Calculated properties

compound	symmetry	system	method	result
C15 ZrZn2	Fd-3m	(211) surface	r2SCAN	work function Φ 3.96 eV
CuDyEuS3(012) surface	No. 62	-	r2SCAN+rVV10	E_surf 0.94 J m-2